Calculated properties

| Compound | Space group | Functional | Speed of sound for longitudinal waves [km/s] | Transverse sound velocity [km/s] | Debye temperature θ_D [K] |
|---|---|---|---|---|---|
| Ce3Al | P63/mmc | SCAN | 3.12 | 1.78 | 194 |